Computed values

the TiGaGe(010) surface (Cmcm) was studied in DFT (r2SCAN), where its work function φ equals 4.16 eV.
the MgBe2Te3(101) surface (Cc) was studied in DFT (r2SCAN), where its specific surface energy equals 0.37 J m⁻².
Within DFT (PBEsol), WMoB (Fmmm) is found to have a mass density of 13.35 g/cm^3, an energy relative to competing phases of 43 meV per atom and a DOS(E_F) of 0.66 per eV per atom.
Sn3WO6 (P1) was studied in DFT (r2SCAN), where its high-frequency dielectric constant ε_∞ (r2SCAN) equals 7.13.
Within DFT (r2SCAN), Hf3GeN (Cmcm) is found to have a mass density of 12.82 g/cm^3, an energy relative to competing phases of -19 meV per atom, an atomisation energy per atom of 6.77 eV per atom and a DOS(E_F) of 0.40 per eV per atom.
Within DFT (r2SCAN), MnCo3Si4 (R3) (remark: only rough, in a semimetal) is found to have an intermediate principal plasma energy normalized to the largest of 0.41.
Within r2SCANh, SrSmCoO4 (I4mm) is found to have a mean atomic volume of 12.0 Å^3/atom.
Within DFT (r2SCAN), the V2B(001) surface (I4/m) is found to have a specific surface energy of 3.48 J m⁻².
NaTlS3 (Cm) was studied in r2SCAN+rVV10, where its mass density equals 4.26 g/cm^3 and its atomisation energy per atom equals 3.05 eV per atom.
Mg2CdSe3 (Cmc21) (temperature: 300) was studied in Boltzmann equation in the hybrid HSE06, where its average lattice thermal conductivity at 300 K (HSE06) equals 6.29 W/m-K, its HSE06-BTE phonon thermal conductivity at 300 K, minimised over all directions equals 5.73 W/m-K, its max/min LTC anisotropy at 300 K (DFT-HSE06 + BTE) equals 1.25, its mean relative phonon linewidth at 300 K (BTE, HSE06) equals 1.00 % and its relative weight of the Wigner coherence term in κ_lat at 300 K (BTE with the HSE06 hybrid functional) equals 1.00 %.
Within Boltzmann equation in r2SCAN+rVV10, Mg2Cd3Se5 (I-4m2) is found to have a wave-like tunneling fraction of the lattice thermal conductivity at 300 K from the Boltzmann transport equation with r2SCAN of 2.24 %, a lattice thermal conductivity anisotropy ratio κ_max/κ_min at 300 K (BTE, r2SCAN) of 1.36, a lattice contribution to the thermal conductivity along the least conducting axis at 300 K, calculated by solving the BTE with the r²SCAN functional of 3.84 W/m-K, an average frequency-normalised phonon linewidth at 300 K (Boltzmann transport, r2SCAN) of 1.54 %, a r2SCAN BTE lattice thermal conductivity at 300 K, averaged over x, y and z of 4.76 W/m-K and a mean phonon thermal conductivity κ_ph at 300 K and 20 nm grain size calculated using r2SCAN with van der Waals corrections of 1.52 W/m-K.
Mg4Nb2O9 (P-3c1) was studied in DFT (r2SCAN), where its largest principal value of the r2SCAN BTE lattice thermal conductivity tensor at 300 K equals 7.96 W/m-K and its r2SCAN isotope effect P = (κ_pure − κ_nat)/κ_nat on the lattice thermal conductivity at 300 K equals 1.02 %.
ZnSe was studied in a thermal average over PBEsol's bands (fitted to HSE06's), where its electron conductivity mass m*_c from the HSE06 band structure equals 0.143 m_e.
Within DFT (r2SCAN), MnAs2O6 (P-31m) is found to have a mean atomic volume of 10.4 Å^3/atom.
Ca2AlCrO5 (Ima2) was studied in DFT (r2SCAN), where its net spin moment equals 0.00 μ_B/atom.
Within r2SCAN+rVV10, imiterite (Ag2HgS2) (P21/c) is found to have a κ_ph,a (300 K, r2SCAN BTE) of 0.46 W/m-K, a κ_L along b at 300 K (r2SCAN, phonon BTE) of 0.55 W/m-K, a c-axis lattice thermal conductivity at 300 K from the Boltzmann transport equation with r2SCAN of 0.48 W/m-K, a phonon mean free path at 50% cumulative lattice thermal conductivity at 300 K (BTE, r2SCAN) of 1.5 nm, a mean κ_lat at 300 K with no phonon–isotope scattering (r2SCAN phonon BTE) of 0.51 W/m-K and a Γ_4ph/Γ_total of heat-carrying phonons at 300 K (r2SCAN, BTE) of 35.0 %.